Calculations on electrons in YAuSn (P63mc) with HSE06+SOC yield a highest power factor over relaxation time (300 K) of 4.3 ×10¹⁰ W/(m K² s), a highest power factor over relaxation time (600 K) of 14 ×10¹⁰ W/(m K² s) and a highest power factor over relaxation time (900 K) of 22 ×10¹⁰ W/(m K² s).